Task: estimate the r²SCAN with HSE06 band edges result for C replacing N in MgHfN2 [I4_1/amd] (growth conditions giving the lowest defect formation energy).
Answer: energy of formation for net charge +3 with the electron chemical potential at the VBM 1.57 eV, energy of formation for net charge +2 with the electron chemical potential at the VBM 2.23 eV, energy of formation for net charge +1 with the electron chemical potential at the VBM 2.00 eV, energy of formation for net charge 0 with the electron chemical potential at the VBM 2.00 eV and energy of formation for net charge -1 with the electron chemical potential at the VBM 2.65 eV

Task: estimate the r²SCAN result for a pair of Ta_W and W_Ta antisite defects in TaW3 [Immm] (charge: 0).
Answer: energy cost of swapping two nearby atoms 0.06 eV